{"compound": "Ba4AsS3", "space_group": "Pm-3m", "method": "GGA-PBEsol", "density of states within about 0.2 eV of the Fermi energy [states/eV per atom]": 0.515}